Simulation summary

PET-OMAD-S (machine-learned potential) predicts that trigonal YScInN3 (space group P3m1, No. 156) has a formation enthalpy of -1.24 eV per atom. LAK gives TaCuAl (space group Imma) (remark: doubtful: it includes the strain energy of another functional's geometry) a formation enthalpy of -0.32 eV per atom.